Calculated properties

compound  symmetry  method  high-frequency dielectric constant  minimum optical phonon frequency at q = 0 [cm⁻¹]  highest zone-centre phonon wavenumber with the longitudinal-optical (LO) correction [cm⁻¹]
trigonal Cs2Sc(HPO3)2Cl  P-3m1, no. 164  r²SCAN  2.65  -46  2348